Calculated properties

r2SCAN+rVV10//rev-vdW-DF2 predicts that SiF3CH3(a) → SiF2CH3(a) + F(a) on the Si-terminated (112) face of the tetragonal polymorph of MoSi2 (remark: not checked against measurements) has a reaction energy (each species adsorbed separately) of -0.81 eV.
PBE0-D3(BJ) gives the gas-phase reaction BF3(AsH3) → BF3 + AsH3 (remark: a ligand is only loosely held) a B-As distance to the leaving ligand in the reactant of 3.145 Å, a total Wiberg-Mayer bond order to the leaving ligand of 0.10, a Bader charge on the leaving ligand in the reactant of 0.05 e and an electronic dissociation energy to unrelaxed fragments of 15 kJ/mol.
r²SCAN gives t-HfO2:Nd (P42/nmc) with 18.8% Nd on the cation sublattice and 4.69% charge-compensating V_O on the O sublattice (fully relaxed, single Hf26Nd6O61 SQS) (remark: the same calculation in r2SCAN+rVV10 missed its lab check; the polar phase is strongly distorted; the tetragonal cell is distorted, and is tetragonal only on average; nearer to cubic than to tetragonal) an energy relative to the polar Pca21 phase of -75.2 meV per formula unit.
r2SCAN on r2SCAN+rVV10 geometries gives a Cl atom (in C3H7Cl2Si; bonded to Si, and to Hf of the surface; one of 2 alike) of the adsorbed product of the step O-H* + Si(nPr)Cl3 → O-Si(nPr)Cl2* + HCl on monoclinic HfO2(-111) hydroxylated to 2.3 bridged and 2.3 terminal OH groups/nm² (0.76 nm⁻² coverage) (remark: the product may have lower forms) a Bader charge of Cl (ground state) of -0.73 e, a Bader charge of Cl (with the core hole, counting its charge) of -0.01 e, an adsorbate's gain of Bader electrons with the core hole (which overstates the charge transfer) of 0.20 and a range of the initial-state Cl 2p3/2 shifts over the like atoms (highest less lowest) of 0.18 eV.
r2SCAN ΔSCF predicts that an In atom (neighbours O at 2.16, 2.18, 2.19 and 2.25 Å; H at 1.78 Å; nearest metal Ga at 2.93 Å; 1.78 Å from the defect) at an O vacancy holding two H (charge 0; as two H on metals; the missing O was bonded to 2 In and 1 Zn; nearest metals In at 2.0 Å, Zn at 2.3 Å, In at 2.4 Å, Ga at 2.8 Å and Ga at 3.4 Å) in non-crystalline In–Ga–Zn oxide with [In]:[Ga]:[Zn] = 3:2:1 (remark: not checked against measurements; a learned potential made the glass) has a core-level In 3d binding-energy shift (relative to its element's mean in the defect-free film) of 0.63 eV.
B3LYP-D4/C-PCM gives water-mediated B–F bond cleavage in aqueous [B(OH)2F–F]⁻ (3 further explicit waters, in pure water, dissociative path) (remark: this method missed its lab check) a Gibbs energy rise at 25 °C (between the two points that set ωB97M-V's barrier) of 48.3 kJ/mol.
r2SCAN+rVV10 predicts that W(CO)6 on trimethylsilylated α-cristobalite SiO2(101) (2.4 OSiMe3 and 2.4 OH per nm²) (undissociated, 0.61 molecules/nm²) (remark: not checked against measurements; one of several forms of this termination) has an adsorption energy (negative if bound) of -0.51 eV.
PBEsol ΔSCF on r2SCAN+rVV10 geometries gives a surface Al atom (bonded to 5 O; 1.9 Å below the adsorbate-free surface's top heavy atom) beside intact adsorbed CF2 on amorphous Al2O3 with 7.2 OH groups/nm² (0.90 nm⁻² coverage) (remark: its lab check passed, but had no case like this; one small patch, and a learned potential made the glass; the surface is metastable, as it has a lower form; at best metastable, as a reacted form is lower; a bond of the surface opens) a core-level Al 2p3/2 binding-energy shift (relative to the substrate's own line) of 0.51 eV.
transition-state theory on RPBE//r2SCAN+rVV10 predicts that the reaction SiH4(g) → SiH3* + H* (dissociative adsorption) at the two atoms of one dimer (bare Si and bare Si) on clean Si0.25Ge0.75(001)-(2×1) surface, pseudomorphically strained to Si (−3.0% strain) (2.36 nm² surface cell) (remark: r2SCAN+rVV10 missed its lab check on barriers; one random arrangement of the alloy) has a log10 of the rate of crossing the barrier in s⁻¹ (from the gas at 1 Torr, per free site, 300 °C) of -1.5, a log10 of the rate of crossing the barrier in s⁻¹ (from the gas at 1 Torr, per free site, 400 °C) of -0.8 and a log10 of the rate of crossing the barrier in s⁻¹ (from the gas at 1 Torr, per free site, 500 °C) of -0.3.
HSE06 on r2SCAN geometries gives an ordered alloy with yttrium at a site fraction x = 1/6 on the aluminum sublattice of AlN (aluminum nitride) (No. 186) (wurtzite-type, uncharged Al5YN6 cell in space group P31m, under pure shear stress along [-12-10] on (10-10), remaining stresses relaxed) (remark: on a coarse k-mesh that may miss the band edges) a band gap (from the highest filled to the lowest empty level, so zero if the guest adds carriers, at r2SCAN's highest stress) of 4.04 eV.
ωB97M-V/SMD//B3LYP-D4 gives the aqueous cleavage of the Si-Si bond of Si(SiH3)(OH)2-SiH3 (a cluster model of silicon) by OH⁻ with N(CH3)4⁺ (3 further explicit waters, etchant at 1 mol/L, its parts already together, associative path) (remark: this method missed its lab check) a gas-phase electronic part of the Gibbs energy barrier at 25 °C of 46.8 kJ/mol, a continuum solvation part of the Gibbs energy barrier at 25 °C of -8.5 kJ/mol, a zero-point part of the Gibbs energy barrier at 25 °C of 3.5 kJ/mol, a thermal enthalpy part of the Gibbs energy barrier at 25 °C of -7.3 kJ/mol and an entropic (-TΔS) part of the Gibbs energy barrier at 25 °C of 18.2 kJ/mol.
ωB97M-V//ωB97X-D3(BJ) predicts that the ligand redistribution HfF4(g) + Al(CH3)3(g) → Hf(CH3)F3(g) + Al(CH3)2F(g) (remark: not checked against measurements) has a reaction enthalpy at 298 K of 11.1 kJ/mol, a Gibbs energy of reaction at 100 °C and 1 bar of 2.5 kJ/mol, a Gibbs energy of reaction at 200 °C and 1 bar of 0.0 kJ/mol, a Gibbs energy of reaction at 300 °C and 1 bar of -2.5 kJ/mol and a Gibbs energy of reaction at 400 °C and 1 bar of -5.0 kJ/mol.
r²SCAN predicts that an In atom (neighbours O at 2.00, 2.13, 2.25 and 2.32 Å; H at 1.80 and 2.36 Å; nearest metal Zn at 2.96 Å; 1.8 Å from the defect) at an O vacancy holding two H (charge 0; as two H on metals; the missing O was bonded to 4 In; nearest metals In at 2.1 Å, In at 2.2 Å, In at 2.2 Å, In at 2.3 Å and Zn at 3.5 Å) in In-Zn-O in the amorphous phase (In:Zn at. ratio 1:1) (remark: not checked against measurements; a learned potential made the glass; with the core hole its sign may differ) has an initial-state In 1s binding-energy shift (relative to its element's mean in the defect-free film) of 0.21 eV and an initial-state In 1s binding-energy shift (relative to the same atom without the defect) of 0.16 eV.
CCSD(T)//ωB97X-D3(BJ) predicts that the gas-phase dissociative ionization e⁻ + InH2(SMe) → InH(SMe)⁺ + H + 2 e⁻ (remark: not checked against measurements) has a thermochemical threshold energy at 0 K of 9.70 eV.
HSE06 (partly with r2SCAN force constants) + T-matrix and Boltzmann transport gives tin on the carbon site in β-silicon carbide (neutral defects, 1 × 10²⁰ cm⁻³, 300 K, RTA) (remark: the same calculation in r2SCAN missed its lab check; may not be converged in the phonon mesh) a phonon frequency (below which 50% of the heat is carried) of 2.3 THz and a phonon mean free path (below which 50% of the heat is carried) of 790 nm.
optB88-vdW//rev-vdW-DF2 gives Al(CH3)2Cl adsorbed on the Al/Rh termination of RhAl(110) (remark: the same calculation in rev-vdW-DF2 missed its lab check) an adsorption energy (negative if bound) of -1.57 eV and a formation energy (against Al(s), CH4(g), HCl(g) and H2(g)) of -1.64 eV.
transition-state theory on r2SCAN+rVV10 gives the reaction C2H3O* + H2O → C2H4O + OH* at a full inhibitor layer of acetic acid (bound by AcOH → C2H3O* + O* + ½ H2; 3.9 per nm²) on clean Mo(110) (surface cell area 1.54 nm², p = 10 Pa) (remark: this method missed its lab check on layers' densities and losses) a Arrhenius activation energy of the reaction from the adsorbed state (250 °C) of 0.66 eV, a log10 of the prefactor of the reaction from the adsorbed state in s⁻¹ (250 °C) of 10.1, a log10 of the rate constant of the reaction from the adsorbed state in s⁻¹ (250 °C) of 3.7, a log10 of the reverse rate constant in s⁻¹ (250 °C) of 6.0, a Arrhenius activation energy of desorption of the gaseous product (250 °C) of 1.24 eV and a log10 of the prefactor of desorption of the gaseous product in s⁻¹ (250 °C) of 18.5.
r2SCAN on r2SCAN+rVV10 geometries gives a self-supporting (001)-cut sheet of tetragonal anatase (I41/amd) TiO2 made up of 4 layers of cations (before adsorption) (remark: not checked against measurements) a surface energy (mean of both faces) of 1.18 J/m2 and a magnitude of the difference between its faces' vacuum levels of 0.00 eV.
ωB97M-V//PBE0-D3(BJ) gives the gas-phase reaction Si(CH3)3(OC(CF3)(CHC(CF3)(O))) → Si(CH3)3(OC(CF3)(CHCO)) + CF3 (remark: not checked against measurements) a reaction enthalpy at 298 K of 346.2 kJ/mol.
B2GP-PLYP-D3(BJ)//ωB97X-D3(BJ) predicts that the gas-phase EI fragmentation SeO2(OH) + e⁻ → [SeO(OH)]⁺ + O + 2e⁻ (remark: not checked against measurements) has a thermochemical threshold energy at 0 K of 11.37 eV.
r2SCAN+rVV10 predicts that a van der Waals stack of 4 WS2 monolayers arranged as AbA/BcB/AbA/BcB (stacking read from the bottom up, capitals denote anions, perpendicular displacement field D/ε0, positive from bottom to top, ions clamped, steps taken as upper minus lower vacuum with the bare field's potential drop subtracted) (remark: not checked against measurements) has an electrostatic potential step at -2 V/nm of -4129.4 mV, an electrostatic potential step at -1 V/nm of -2094.5 mV, an electrostatic potential step at -0.4 V/nm of -869.7 mV, an electrostatic potential step at 0 V/nm of -53.1 mV, an electrostatic potential step at 0.4 V/nm of 763.5 mV and an electrostatic potential step at 1 V/nm of 1988.2 mV.
ωB97X-D3(BJ) predicts that gaseous SeCl(NH2)⁻ (doublet, in loosely held pieces, anion of: amidochloroselenium) has a zero-point energy of 0.695 eV, a lowest harmonic wavenumber of 73 cm-1 and a highest harmonic wavenumber of 3665 cm-1.
scalar-relativistic LDA predicts that the isolated neutral Be–Zr diatomic system (lowest electronic state found, head-on collision, vs. center-of-mass energy) (remark: not checked against measurements) has a distance of closest approach (at 1 eV) of 1.653 Å, a distance of closest approach (at 3 eV) of 1.480 Å, a distance of closest approach (at 10 eV) of 1.231 Å, a distance of closest approach (at 30 eV) of 1.013 Å, a distance of closest approach (at 100 eV) of 0.763 Å and a distance of closest approach (at 300 eV) of 0.541 Å.
r2SCAN+rVV10 predicts that monoclinic (P21/c) ZrO2 with La on 6.25% of the cation sites and compensating vacancies on 1.56% of the O sites (clamped to the polar phase's (111) plane at -3% biaxial strain, in its own lowest orientation, one quasi-random Zr30La2O63 cell) has a density of 6.024 g/cm³ and an effective polar phonon frequency of 334 cm-1.
B2GP-PLYP-D3(BJ)//ωB97X-D3(BJ) predicts that gaseous [AlMe2(OiPr)]2 (name: isopropoxodimethylaluminium dimer) (remark: not checked against measurements) has a vertical ionization energy of 8.68 eV and an adiabatic ionization energy of 8.06 eV.
HSE gives zinc on the silicon site in sinoite (disilicon dinitride oxide) (charge-state-specific ground-state geometry) (remark: the supercell may bias an open shell's anisotropy; not checked against measurements) a lowest principal value of the elastic dipole (positive if it expands the crystal) (charge 0) of 4.2 eV, a middle principal value of the elastic dipole (positive if it expands the crystal) (charge 0) of 10.2 eV and a highest principal value of the elastic dipole (positive if it expands the crystal) (charge 0) of 11.0 eV.
B2GP-PLYP-D3(BJ)//ωB97X-D3(BJ) gives the gas-phase dissociation TiCpCl2 → TiCpCl + Cl (remark: not checked against measurements) a bond dissociation energy at 0 K of 4.49 eV.
r²SCAN gives the N-O pair, with N interstitial and O substituting off-center for Ir, in cubic Ir (iridium) (No. 225) (supercell of 108 sites, d(N–O) = 5.10 Å, no host neighbors in common, CN(N–Ir) = 4, CN(O–Ir) = 3) a change in the relaxation volume on pairing of -0.8 Å³, a largest displacement of a host atom of 0.43 Å, a Bader charge of N of -0.83 e, a shortest N-Ir distance of 1.92 Å, a Bader charge of O of -0.79 e and a shortest O-Ir distance of 2.00 Å.
B2GP-PLYP-D3(BJ)//ωB97X-D3(BJ) predicts that gaseous HOI (name: hypoiodous acid) (remark: not checked against measurements) has a vertical ionization energy of 9.68 eV, an adiabatic ionization energy of 9.63 eV, a vertical electron affinity of 0.57 eV, an adiabatic electron affinity of 1.54 eV and an anion vertical detachment energy of 3.01 eV.
HSE06 on r2SCAN+rVV10 geometries gives h-BN-like AlN with 33.3% Sc substitution on the cation sublattice, layers constrained to be planar (wz (0001) in-plane lattice, ε∥ = +1%, 1 SQS, Al32Sc16N48) (remark: not checked against measurements) a highest filled level relative to the wurtzite film's (aligned at the anions) of 1.28 eV and a lowest empty level relative to the wurtzite film's (aligned at the anions) of -0.53 eV.
r²SCAN gives orthorhombic dinickel silicide (remark: not checked against measurements) a ballistic conductance per area (across the (001) plane) of 0.601 ×10¹⁵ S/m², a ballistic conductance per area (across the (100) plane) of 0.677 ×10¹⁵ S/m², a ballistic conductance per area (across the (010) plane) of 0.643 ×10¹⁵ S/m², a ballistic conductance per area (across the (110) plane) of 0.671 ×10¹⁵ S/m², a ballistic conductance per area (across the (101) plane) of 0.675 ×10¹⁵ S/m² and a ballistic conductance per area (across the (011) plane) of 0.636 ×10¹⁵ S/m².
harmonic transition-state theory on optB88-vdW//rev-vdW-DF2 gives MoNBr* → MoBr* + N* on the Mo/N-terminated β-Mo2N(001) surface (remark: the same calculation in rev-vdW-DF2 missed its lab check on barriers; the surface itself rearranges) a log10 of the forward rate constant in s⁻¹ (200 °C) of 5.2, a log10 of the forward rate constant in s⁻¹ (300 °C) of 6.5, a log10 of the forward rate constant in s⁻¹ (400 °C) of 7.5 and a log10 of the backward rate constant in s⁻¹ (300 °C, per site at unit coverages) of 10.1.